Calculated properties

ωB97M-V//ωB97X-D3(BJ) gives the gas-phase DEA reaction e⁻ + SI → S⁻ + I (remark: not checked against measurements) a thermochemical threshold E_th(0 K) of 0.03 eV.
B2GP-PLYP-D3(BJ)//ωB97X-D3(BJ) gives the gas-phase dissociative electron attachment e⁻ + Ta(O)H(OiPr)2 → TaO(OiPr)2⁻ + H (remark: not checked against measurements) a thermochemical threshold E_th(0 K) of 2.47 eV.